DFT results

PBE0-D3(BJ)//ωB97X-D3(BJ) run on Cl atom loss from gaseous SnH3Cl to form SnH3 (remark: not checked against measurements) finished: dissociation energy at 0 K = 3.92 eV
r²SCAN-D4//ωB97X-D3(BJ) run on Cl atom loss from gaseous HfCl4(CO) to form HfCl3(CO) (remark: not checked against measurements) finished: dissociation energy at 0 K = 4.47 eV
r²SCAN-D4//ωB97X-D3(BJ) run on gas-phase dissociation CuF(dmap) → CuF + dmap, dmap: 1-dimethylamino-2-propoxo (remark: not checked against measurements) finished: dissociation energy at 0 K = 3.59 eV
r²SCAN-D4//ωB97X-D3(BJ) run on reaction FeBr2(CO)2(g) → FeBr2(CO)(g) + CO(g) (remark: not checked against measurements) finished: dissociation energy at 0 K = 0.83 eV